First-principles data

Calculations on an isolated pair of neutral N and Ta atoms (lowest electronic state found, relative to the separate atoms) with scalar-relativistic LDA (remark: not checked against measurements; lacks spin-orbit coupling, which matters here) yield an interaction energy at a separation of 1.4 Å of -5.129 eV and an interaction energy at a separation of 1.5 Å of -7.427 eV.

With r2SCAN+rVV10, we obtain for (Be, Zr)-codoped w-AlN with Be on 4.17% and Zr on 4.17% of cation sites (σ = 0, single SQS configuration, Al44Be2Zr2N48) a longitudinal acoustic velocity along c (open circuit) of 10.61 km s⁻¹.

Calculations on an O atom (bonded to 3 In and 1 Ga at 1.90 to 2.32 Å) in In-Ga-O in the amorphous phase (In:Ga at. ratio 3:1) (pristine, quenched model 3) with LAK on r2SCAN geometries (remark: such values missed their lab check; a learned potential made the glass) yield a ¹⁷O C_Q of -2.06 MHz.

With LAK + Landauer transport, we obtain for the (30-31)[1-210] symmetric tilt grain boundary in hcp Ru (remark: the same calculation in r2SCAN missed its lab check; a lower structure may exist) a RA product of 0.699 fΩ m², an electron reflection coefficient R (mean) of 50.6 % and a specific Landauer conductance (per unit area) of 0.7240 ×10¹⁵ S/m².